Calculated properties

We ran r²SCAN on orthorhombic LaN<sub>3</sub>Ni (Cmmm) and found that its ΔH<sub>f</sub> is -0.60 eV/atom.